DFT results

Calculations on TaW₃S₄Se₄ in No. 44 (-1.6% (010) biaxial strain) with HISS yield a D(E) averaged from about 0.4 eV below to about 0.4 eV above E_F of 0.216 states/eV per atom.

Calculations on intermetallic Ta₄Co₇Ag in No. 166 (under uniaxial strain of -2% in the [11̄00] direction) with GGA-PBEsol yield a D(E) averaged from about 0.4 eV below to about 0.4 eV above E_F of 1.354 states/eV per atom, an electron spin polarization in an energy window around E_F of -2.24 %, a maximum site-projected spin moment of 0.092 μB, a strain energy E_s of 5.220 meV per atom and a tension-positive uniaxial stress of -6.721 GPa.

With r²SCAN, we obtain for AgCu2GaS4 in Pmn21 (on the lattice of AgCd2GaS4) a D(E) averaged from about 0.4 eV below to about 0.4 eV above E_F of 0.882 states/eV per atom.

Calculations on Zr₂TiCo₂Si₃ (zirconium titanium cobalt silicide) in No. 36 (+2% (001) biaxial strain) with HISS yield a D(E) averaged from about 0.4 eV below to about 0.4 eV above E_F of 0.441 states/eV per atom, a strain energy E_s of 14.26 meV per atom and a mean in-plane normal stress in the tension-positive convention of 7.612 GPa.

Calculations on GeSi₃C₃Sn in No. 156 (under uniaxial strain of -1% in the [0001] direction) with r2SCAN+rVV10 yield a D(E) averaged from about 0.4 eV below to about 0.4 eV above E_F of 0.108 states/eV per atom.

Calculations on ZrIrCuAl in F-43m with vdW-DF-cx yield a D(E) averaged from about 0.4 eV below to about 0.4 eV above E_F of 0.611 states/eV per atom.

With PBEsol+SOC, we obtain for intermetallic Re₃Pt₁₂Cu in No. 123 ([001]–[100] shear strain: +4.5%) a D(E) averaged from about 0.4 eV below to about 0.4 eV above E_F of 1.093 states/eV per atom.

With TPSS, we obtain for TaNbAsO₇F in No. 38 (cell parameters taken from TaNbSbO₇F) a D(E) averaged from about 0.4 eV below to about 0.4 eV above E_F of 0.206 states/eV per atom.

With HSE06, we obtain for ZrV₃Co₄Ge₄ (zirconium vanadium cobalt germanide) in No. 6 a D(E) averaged from about 0.4 eV below to about 0.4 eV above E_F of 0.367 states/eV per atom.

Calculations on Nb₃HfO₈ (niobium hafnium oxide) in No. 47 with vdW-DF-cx yield a D(E) averaged from about 0.4 eV below to about 0.4 eV above E_F of 0.460 states/eV per atom.

Measurements on unstrained RbCoF3 (phase not stated) find an ordered moment of 3 μB (for Co, 4.2 K). With optB86b-vdW, we obtain for RbCoF3 in P4/mmm (on the lattice of KCoF3) a D(E) averaged from about 0.4 eV below to about 0.4 eV above E_F of 0.704 states/eV per atom and a maximum site-projected spin moment of 2.637 μB.

With r2SCAN+SOC, we obtain for intermetallic Au₈Zn₂In in No. 12 a D(E) averaged from about 0.4 eV below to about 0.4 eV above E_F of 0.269 states/eV per atom.

Calculations on indium(I) selenide in No. 58 with WC yield a D(E) averaged from about 0.4 eV below to about 0.4 eV above E_F of 0.300 states/eV per atom.

Calculations on Nb2WO8 in Cm with WC yield a D(E) averaged from about 0.4 eV below to about 0.4 eV above E_F of 0.055 states/eV per atom.

Calculations on intermetallic MnFe₅Pt₆ in No. 65 with r²SCAN (remark: not the ground state) yield a D(E) averaged from about 0.4 eV below to about 0.4 eV above E_F of 0.602 states/eV per atom, an electron spin polarization in an energy window around E_F of -51.63 % and a maximum site-projected spin moment of 4.035 μB.

Calculations on Ag₂HgGeS₂Te₂ in No. 42 with GGA-PBEsol yield a D(E) averaged from about 0.4 eV below to about 0.4 eV above E_F of 0.139 states/eV per atom.

With r²SCAN, we obtain for La4Ni3O8 in I4/mmm (at 8 GPa) a D(E) averaged from about 0.4 eV below to about 0.4 eV above E_F of 0.208 states/eV per atom.

With PBEsol+SOC, we obtain for intermetallic Cr₃FeCo₄ in No. 139 (remark: doubtful) a D(E) averaged from about 0.4 eV below to about 0.4 eV above E_F of 1.150 states/eV per atom, a maximum site-projected spin moment of 1.671 μB and a largest single-atom μ_orb (magnitude) of 0.038 μB.

Calculations on MnPtNi₂N (manganese platinum nickel nitride) in No. 123 (spin spiral, turn angle 120°) with WC yield a D(E) averaged from about 0.4 eV below to about 0.4 eV above E_F of 0.950 states/eV per atom, a maximum site-projected spin moment of 3.086 μB and an energy relative to the solution from a ferromagnetic initial guess of -47.96 meV per Mn atom.

With GGA-PBEsol, we obtain for B5AlN4Sb2 in R3 a D(E) averaged from about 0.4 eV below to about 0.4 eV above E_F of 0.092 states/eV per atom.

Calculations on Ta₂Pt₂GeSi in No. 26 with vdW-DF2 yield a D(E) averaged from about 0.4 eV below to about 0.4 eV above E_F of 0.557 states/eV per atom.

Calculations on intermetallic SrLi₆Zn₄ in No. 187 (cell parameters taken from SrMg₆Zn₄) with HSE06 yield a D(E) averaged from about 0.4 eV below to about 0.4 eV above E_F of 0.421 states/eV per atom.

Calculations on Zn₄Pb₃SiAs₈ in No. 5 with LDA yield a D(E) averaged from about 0.4 eV below to about 0.4 eV above E_F of 0.170 states/eV per atom.

With optPBE-vdW, we obtain for intermetallic RhNiCu₂Al₄ in No. 44 a D(E) averaged from about 0.4 eV below to about 0.4 eV above E_F of 0.311 states/eV per atom.